First-principles data

- Li7PaO6 in R3: r2SCAN+rVV10 total magnetic moment per atom 0.00 μ_B/atom
- Bi (bismuth) in C2: r2SCAN+rVV10 formation energy 0.12 eV per atom
- CaMgSiH in Pnma: r2SCAN meta-GGA density ρ 2.27 g/cm^3, energy of cohesion 2.99 eV per atom, DOS at E_F 0.35 per eV per atom
- Sc4ZnGa in P-6m2: r2SCAN meta-GGA total magnetic moment per atom 0.00 μ_B/atom
- K2MnNb6Cl18 in R-3: r2SCAN+U (remark: the magnetic order is undecided) maximum atomic magnetic moment μ_max 4.55 μB, magnetization 0.09 T, energy change from FM to the most stable non-FM ordering 0.0 meV per magnetic atom
- K2PH2 in Cm: DFT (PBEsol) total magnetic moment per atom 0.00 μ_B/atom
- Ba10O in P-4, without spin polarization: r2SCAN meta-GGA density ρ 3.34 g/cm^3, energy of cohesion 2.57 eV per atom, DOS at E_F 1.372 per eV per atom
- VFeCo2As2 in Pmn21: r2SCAN meta-GGA volume 12.8 Å3/atom
- K4Au2O in P-62m: HSE06 hybrid DFT calculated band gap 1.33 eV
- MnVO3 in P-1: r2SCAN+U volume 10.6 Å3/atom
- GdCdAl3 in I4mm: r2SCAN meta-GGA maximum atomic magnetic moment μ_max 7.19 μB, magnetization 0.00 T, magnitude of the spin polarisation P at the Fermi energy 0.0 %, energy change from FM to the most stable non-FM ordering -21 meV per magnetic atom
- TiSCl in Pmmn: HSE06+D3 maximum atomic magnetic moment μ_max 0.75 μB, magnetization 0.00 T